First-principles data

PBEsol predicts that the solute element Ag at the (100)-oriented free surface of cubic copper in Fm3̄m, no. 225 ((9 1̄ 1) vicinal without reconstruction, 11.4 Å wide terraces separated by steps running along [011], Ag–Ag spacing 7.6 Å parallel to the steps) (remark: not checked against measurements; the binding is too near zero to tell its sign) has an energy gain on moving from the preferred terrace site to the preferred step site (positive if more stable at the step) of 0.04 eV, a ΔE_step per unit step length (Ag, terrace → step) of -5 meV/Å, a log10 of the step-to-terrace site occupancy ratio (most stable site of each, dilute Boltzmann estimate at 25 °C) of 0.6, a log10 of the step-to-terrace site occupancy ratio (most stable site of each, dilute Boltzmann estimate at 200 °C) of 0.4 and a log10 of the step-to-terrace site occupancy ratio (most stable site of each, dilute Boltzmann estimate at 400 °C) of 0.3.